DFT results

Formula  Symmetry  Case  lab value  Functional  Remark  Result
Pb₇Se₆Te(100) slab  C2/m, no. 12  13.6 Å film  -  PET-OMAD-S (machine-learned potential)  -  γ_surf 0.3 J m-2
AlNbCN  P3m1  neutral N-on-Al antisite (next to 4 C), 36-atom cell  -  r2SCAN+SOC  -  average DOS within approximately ±0.4 eV of the Fermi level 0.171 states/eV per atom
Cs2PbZn2S4  C2/m  (010) surface, 6.1 Å film  -  DFT (r2SCAN)  -  electron affinity 1.1 eV
ordered Co₅Mo₀.₅W₀.₅Si₄  I4/mmm, no. 139  -  -  MACE-MPA-0 (machine-learned potential)  -  aggregate shear-wave velocity VS 3.411 km s⁻¹; θD from the mean sound velocity 513.5 K
Mg2MoWSe8  P2  -  -  AM05  -  average DOS within approximately ±0.4 eV of the Fermi level 0.389 states/eV per atom; mixing enthalpy with respect to P2/c MgMoSe₄ and P2/c MgWSe₄ -0.164 meV per atom
La2Ir2O7  Fd-3m  F substituting for O (next to 4 La), 1 in 28  -  DFT (PBEsol)  -  average DOS within approximately ±0.4 eV of the Fermi level 0.399 states/eV per atom
CaRhBi(010) slab  Pnma, no. 62  9.3 Å film  -  TM  -  vacuum work function 3.6 eV
NbNi₄(001) slab  Imma, no. 74  18.3 Å film  -  HSE12  -  vacuum work function 4.4 eV
NbWMoS6  P3m1  As substituting for S (site 1 of 6), 1 in 24  -  mBEEF  doubtful: it includes the strain energy of another functional's geometry  substitution energy E_sub 2.2 eV
RuFeIr₆  P4/mmm, no. 123  Fe-site Os, 1 in 4  -  DFT (PBEsol)  -  substitution energy E_sub 0.1 eV
SnS2  I41/amd  -  SnS2 (CdI2 type, berndtite, P-3m1): band gap 2.2 eV  DFT-LDA  -  calculated largest energy gap near the Fermi level 0.942 eV; calculated HOMO-LUMO energy gap ΔEHL 0.942 eV
Ti₂MoC₃(001) slab  Pnma, no. 62  4.6 Å film  -  DFT (PBEsol)  -  γ_surf 3.7 J m-2
GeCu₂O₄  Fddd, no. 70  -  -  BEEF-vdW  -  calculated HOMO-LUMO energy gap ΔEHL 0.133 eV
Mg₂ZnS₂Se(100) slab  Cmc2₁, no. 36  6.0 Å film  -  DFT-LDA  doubtful: it includes the strain energy of another functional's geometry  γ_surf 0.7 J m-2
MgPtP  Pmc2₁, no. 26  P-site B (site 1 of 2), 1 in 8  -  DFT (r2SCAN)  -  average DOS within approximately ±0.4 eV of the Fermi level 0.207 states/eV per atom
Pd6Cu5Ge  Cmmm  -  -  BEEF-vdW  doubtful: it includes the strain energy of another functional's geometry  ΔHf -0.2 eV/atom